Computed values

Formula & Case & Method & Remark & Activation energy relative to the separately adsorbed reactants [eV] \\
\hline
surface step CH$_{2}$C(O)O* + O* → CHC(O)O* + OH* on the (321) face of molybdenum & - & RPBE//rev-vdW-DF2 & - & 1.30 \\
the reaction Ru(Me-amd)2(CO)2* + H* → Ru(Me-amd)(CO)2* + HMe-amd* on Ru(0001) precovered with 5.0 H per nm² & 1.59 nm² cell, HMe-amd: N,N'-dimethylacetamidine, Me-amd: N,N'-dimethylacetamidinate & RPBE//rev-vdW-DF2 & the saddle has no imaginary mode on a rigid slab; the search may have missed a lower arrangement of the layer; the barrier may be too low, as DFT didn't follow the whole path; DFT didn't follow the whole path & 0.52 \\